First-principles data

[DFT (PBEsol)] ScGaN2 [Imma]: mass density = 5.722 g/cm³, avg. NN distance r_NN = 2.146 Å, a-axis length = 6.209 Å, lattice parameter b = 8.675 Å, cell parameter along the c axis = 6.150 Å
[rev-vdW-DF2] W2Hf2SeSTe6 [Pm]: mass density = 8.490 g/cm³, avg. NN distance r_NN = 2.672 Å, a-axis length = 6.238 Å, lattice parameter b = 3.589 Å, cell parameter along the c axis = 14.00 Å, ∠(a, c) of the conventional cell = 91.82 deg
[DFT (PBEsol)] ordered Ge0.8125Sn0.1875 [Cm, no. 8]: mass density = 5.411 g/cm³, avg. NN distance r_NN = 2.491 Å, a-axis length = 13.56 Å, lattice parameter b = 8.229 Å, cell parameter along the c axis = 9.854 Å, ∠(a, c) of the conventional cell = 133.5 deg
[PBE+D3(BJ)] PtHgSb3 [I4mm, no. 107]: mass density = 10.98 g/cm³, avg. NN distance r_NN = 2.848 Å, a-axis length = 3.789 Å, cell parameter along the c axis = 16.03 Å, average distance from the Hg site to its 9 nearest neighbors = 3.045 Å
[DFT-LDA] Mn2Al2PbSn [P4mm, no. 99]: mass density = 8.062 g/cm³, avg. NN distance r_NN = 2.575 Å, a-axis length = 4.074 Å, cell parameter along the c axis = 6.076 Å, average distance from the Sn site to its 9 nearest neighbors = 2.803 Å
[rev-vdW-DF2] NiO [P4/nmm]: mass density = 5.982 g/cm³, avg. NN distance r_NN = 1.901 Å, a-axis length = 3.718 Å, cell parameter along the c axis = 3.000 Å, average distance from the Ni site to its 4 nearest neighbors = 1.901 Å; vs experiment: NiO (bunsenite, Fm-3m): density = 6.67 g/cm³
[DFT (PBE)] ZrNb2CN2 [Immm, no. 71]: mass density = 7.705 g/cm³, avg. NN distance r_NN = 2.218 Å, a-axis length = 3.188 Å, lattice parameter b = 4.514 Å, cell parameter along the c axis = 9.497 Å, average distance from the Zr site to its 6 nearest neighbors = 2.268 Å
[DFT (PBEsol)] SrCd [R-3m, no. 166]: mass density = 4.469 g/cm³, avg. NN distance r_NN = 3.352 Å, a-axis length = 4.505 Å, average distance from the Sr site to its 6 nearest neighbors = 3.352 Å
[DFT (PBEsol)] pyrite-type PtAs2: mass density = 10.71 g/cm³, avg. NN distance r_NN = 2.448 Å, a-axis length = 5.980 Å, average distance from the As site to its 4 nearest neighbors = 2.477 Å; vs experiment: density = 10.778 g/cm³ (pyrite, 298 K, X-ray diffraction), a = 5.966 Å (pyrite)
[DFT (PBEsol)] PbSrTiSnO6 [P4/mmm, no. 123]: mass density = 7.274 g/cm³, avg. NN distance r_NN = 2.139 Å, a-axis length = 3.997 Å, cell parameter along the c axis = 15.93 Å, average distance from the Ti site to its 6 nearest neighbors = 1.973 Å
[DFT (PBEsol)] SbO2 [I41/amd]: mass density = 5.483 g/cm³, avg. NN distance r_NN = 2.139 Å, a-axis length = 4.119 Å, cell parameter along the c axis = 10.98 Å, shortest interatomic distance involving Sb = 2.139 Å; vs experiment: SbO2 (cervantite, Pna21): density = 6.64 g/cm³ (synthetic)
[DFT (PBE)] ordered Hf0.25Zr0.75S2 [Pmm2, no. 25]: mass density = 4.723 g/cm³, avg. NN distance r_NN = 2.547 Å, a-axis length = 4.411 Å, lattice parameter b = 8.813 Å, cell parameter along the c axis = 6.410 Å, average distance from the S site to its 2 nearest neighbors = 2.550 Å
[DFT (PBEsol)] Li6CS [P-6m2, no. 187]: mass density = 1.490 g/cm³, avg. NN distance r_NN = 2.151 Å, a-axis length = 3.938 Å, cell parameter along the c axis = 7.110 Å, average distance from the Li site to its first coordination shell = 2.416 Å
[DFT (PBE)] La2NiZnSe6 [R-3, no. 148]: mass density = 6.323 g/cm³, avg. NN distance r_NN = 2.593 Å, a-axis length = 7.401 Å, cell parameter along the c axis = 14.55 Å, average distance from the Se site to its 2 nearest neighbors = 2.550 Å
[r2SCAN meta-GGA] hcp Pt: mass density = 20.96 g/cm³, avg. NN distance r_NN = 2.737 Å, a-axis length = 2.737 Å, cell parameter along the c axis = 4.766 Å, shortest interatomic distance involving Pt = 2.737 Å; vs experiment: Pt (native platinum, Fm-3m): density = 21.45 g/cm³
[DFT (PBE)] CdNiS2 [R3m]: mass density = 4.693 g/cm³, avg. NN distance r_NN = 2.318 Å, a-axis length = 3.877 Å, cell parameter along the c axis = 19.18 Å, average distance from the Ni site to its 4 nearest neighbors = 2.276 Å
[DFT (PBEsol)] Na6Te2O8FCl [Fm-3m, no. 225]: mass density = 3.095 g/cm³, avg. NN distance r_NN = 2.068 Å, a-axis length = 10.73 Å
[DFT (PBEsol)] TaSi3C4 [P3m1, no. 156]: mass density = 5.759 g/cm³, avg. NN distance r_NN = 1.916 Å, a-axis length = 3.145 Å, cell parameter along the c axis = 10.54 Å, average distance from the Ta site to its 4 nearest neighbors = 2.060 Å
[DFT (PBE)] ZrCoP [F-43m, no. 216]: mass density = 6.493 g/cm³, avg. NN distance r_NN = 2.469 Å, a-axis length = 5.701 Å, average distance from the P site to its 4 nearest neighbors = 2.469 Å
[r2SCAN meta-GGA] BaCaZr2O6 [P4/mmm, no. 123]: mass density = 5.259 g/cm³, avg. NN distance r_NN = 2.237 Å, a-axis length = 4.160 Å, cell parameter along the c axis = 8.316 Å, average distance from the Ba site to its 12 nearest neighbors = 2.983 Å
[r2SCAN meta-GGA] ordered Mg0.375Zn0.625Te [Pm, no. 6]: mass density = 4.837 g/cm³, avg. NN distance r_NN = 2.677 Å, a-axis length = 10.53 Å, lattice parameter b = 4.400 Å, cell parameter along the c axis = 10.54 Å, ∠(a, c) of the conventional cell = 93.01 deg
[DFT (PBEsol)] HfMoTiN3 [Imm2, no. 44]: mass density = 9.866 g/cm³, avg. NN distance r_NN = 2.135 Å, a-axis length = 3.041 Å, lattice parameter b = 4.338 Å, cell parameter along the c axis = 9.297 Å, average distance from the Mo site to its 6 nearest neighbors = 2.201 Å
[DFT (PBEsol)] GaSc2BN4 [Pm, no. 6]: mass density = 4.561 g/cm³, avg. NN distance r_NN = 1.790 Å, a-axis length = 4.585 Å, lattice parameter b = 3.038 Å, cell parameter along the c axis = 5.924 Å, ∠(a, c) of the conventional cell = 91.85 deg
[PBE+D3(BJ)] LiInBr2I2 [P2/m, no. 10]: mass density = 4.814 g/cm³, avg. NN distance r_NN = 2.769 Å, a-axis length = 6.640 Å, lattice parameter b = 4.086 Å, cell parameter along the c axis = 6.858 Å, ∠(a, c) of the conventional cell = 97.05 deg